DFT results

Within r2SCAN, Co1 Hf1 Ni1 Si2 (C2/m, No. 12) is found to have a lattice constant a of 10.33 angstrom, a unit-cell edge length b of 3.699 angstrom, a unit-cell parameter c of 7.398 angstrom, a mass density of 8.864 g cm⁻³, an average nearest-neighbor distance of 2.350 angstrom and a β angle of the conventional unit cell of 110.9 °.

Antimony on the bismuth site (Sb_{Bi}) in cubic trilithium bismuthide (1 in 8) was studied in r2SCAN, where its lattice constant a equals 6.681 angstrom and its atomic volume change ΔΩ/Ω_0 equals -0.886 %.

Within r2SCAN, zinc on the gallium site (Zn_{Ga}) (next to 1 As and 3 Sb) in Al1 As2 Ga2 Sb1 (P3m1, No. 156) (25% Zn) is found to have a lattice constant a of 4.068 angstrom, a unit-cell parameter c of 10.28 angstrom, a mean dopant–neighbour distance over the 4 closest atoms of 2.579 angstrom and an atomic volume change ΔΩ/Ω_0 of -1.019 %.

Within PBEsol, WGeSi (Amm2) is found to have a lattice constant a of 3.253 angstrom, a unit-cell edge length b of 6.514 angstrom and a unit-cell parameter c of 16.01 angstrom.

Al5 Cu1 (P2/m, No. 10) was studied in LDA, where its lattice constant a equals 4.816 angstrom, its unit-cell edge length b equals 2.793 angstrom, its unit-cell parameter c equals 6.653 angstrom, its mass density equals 3.684 g cm⁻³, its average nearest-neighbor distance equals 2.676 angstrom and its β angle of the conventional unit cell equals 91.62 °.

C substituting for N in zinc-blende GaN (F-43m) (1 in 16) was studied in PBEsol, where its lattice constant a equals 4.507 angstrom, its mean dopant–neighbour distance over the 4 closest atoms equals 1.950 angstrom and its atomic volume change ΔΩ/Ω_0 equals 0.722 %.

Within PBE, a (10-10)-oriented film of tantalum mononitride (TaN) (about 8 Å thick) is found to have a lattice constant a of 2.922 angstrom, a unit-cell edge length b of 5.223 angstrom, an average nearest-neighbor distance of 2.094 angstrom and a distance between the outermost atomic planes of 5.643 angstrom.

Within PBE, tantalum(V) oxide (Ta2O5) (Cmmm, No. 65) is found to have a lattice constant a of 3.876 angstrom, a unit-cell edge length b of 13.14 angstrom and a unit-cell parameter c of 3.894 angstrom.